* vacant O site near the interface of orthorhombic-phase HfO2(100) on amorphous SiO2, 0.3 Å into the orthorhombic HfO2 from interface 1, total charge 0, reaction: the O vacancy + H2 → 2 H on its cations: HSE06 + transition-state theory with a kT/h prefactor (remark: one path at one site in one model; the bonds that change differ from those named; not checked against measurements) base-10 logarithm of the zero-point-corrected forward rate in s⁻¹ at 125 °C -5.3, base-10 logarithm of the zero-point-corrected forward rate in s⁻¹ at 400 °C 2.3, log10 of the backward rate constant in s⁻¹, including ZPE correction, at 125 °C -9.8, log10 of the backward rate constant in s⁻¹, including ZPE correction, at 400 °C -0.3
* SiO2 on Si(001), Si dangling bond (backed by three Si, a centre of the Pb family) near the interface, 0.9 Å into the Si from interface 1, total charge -1, reaction: Si-H + H in a bond of the channel → bare Si + H2: HISS + transition-state theory with a kT/h prefactor (remark: one path at one site in one model; the bonds that change differ from those named; the reactants have a lower arrangement; the same calculation in HSE06 missed its lab check) base-10 logarithm of the zero-point-corrected forward rate in s⁻¹ at 125 °C 7.0, base-10 logarithm of the zero-point-corrected forward rate in s⁻¹ at 400 °C 9.7
* an O vacancy near the interface of Al2O3 on Si(001), 2.8 Å into the amorphous Al2O3 from interface 1, the upper (001) face of Si against Al2O3, total charge 0, reaction: the O vacancy + H2 → 2 H on its cations: r2SCAN + transition-state theory with a kT/h prefactor (remark: one path at one site in one model; not checked against measurements) base-10 logarithm of the zero-point-corrected forward rate in s⁻¹ at 125 °C 4.5, base-10 logarithm of the zero-point-corrected forward rate in s⁻¹ at 400 °C 8.2, log10 of the backward rate constant in s⁻¹, including ZPE correction, at 125 °C -10.0, log10 of the backward rate constant in s⁻¹, including ZPE correction, at 400 °C -0.4
* regular Al-O bond near the interface of Al2O3 on Ge(001), 0.9 Å into the amorphous Al2O3 from interface 1, the upper (001) face of Ge against Al2O3, total charge 0, reaction: Al-O + HF → Al-F + H-O: r2SCAN + transition-state theory with a kT/h prefactor (remark: one path at one site in one model; a route with other bond changes is lower; not checked against measurements) base-10 logarithm of the zero-point-corrected forward rate in s⁻¹ at 125 °C 1.1, base-10 logarithm of the zero-point-corrected forward rate in s⁻¹ at 400 °C 6.2